DFT results

PuAu2Zn3 (space group P6/mmm) by DFT-r2SCAN → mean Bader atomic volume of plutonium 22.5 Å3, mean Bader atomic volume of gold 21.6 Å3, mean Bader atomic volume of zinc 15.2 Å3
ZrPtAg (space group I4mm) by DFT-r2SCAN → mean Bader atomic volume of zirconium 13.1 Å3, mean Bader atomic volume of platinum 22.6 Å3, mean Bader atomic volume of silver 18.6 Å3
Sr2IrAuAl4 (space group #38) by DFT-r2SCAN → mean Bader atomic volume of strontium 20.4 Å3, mean Bader atomic volume of iridium 41.5 Å3, mean Bader atomic volume of gold 37.7 Å3, mean Bader atomic volume of aluminum 15.3 Å3
Ti5Ir4Ga (space group P4/mmm) by DFT-r2SCAN → mean Bader atomic volume of titanium 9.5 Å3, mean Bader atomic volume of iridium 21.4 Å3, mean Bader atomic volume of gallium 17.6 Å3
Y4Ni6Al23 (space group #12) by DFT-r2SCAN → mean Bader atomic volume of yttrium 15.7 Å3, mean Bader atomic volume of nickel 28.4 Å3, mean Bader atomic volume of aluminum 13.1 Å3
Na3Mg2P5O16 (space group #13) by DFT-r2SCAN → mean Bader atomic volume of sodium 9.0 Å3, mean Bader atomic volume of magnesium 4.7 Å3, mean Bader atomic volume of phosphorus 2.8 Å3, mean Bader atomic volume of oxygen 16.4 Å3
neodymium hydroxychloride (space group #11) by DFT-r2SCAN → mean Bader atomic volume of neodymium 16.3 Å3, mean Bader atomic volume of oxygen 13.6 Å3, mean Bader atomic volume of hydrogen 2.5 Å3, mean Bader atomic volume of chlorine 27.7 Å3
Cu3PdCl8 (space group #12) by r2SCAN+U+rVV10 → mean Bader atomic volume of copper 11.2 Å3, mean Bader atomic volume of palladium 17.0 Å3, mean Bader atomic volume of chlorine 26.5 Å3